First-principles data

| formula | symmetry | theory | Vzz(Po) [×10²¹ V/m²] | Po quadrupolar asymmetry parameter ηQ |
|---|---|---|---|---|
| Fr2H2Po | C2/c | r²SCAN+rVV10 | -1.54 | 0.23 |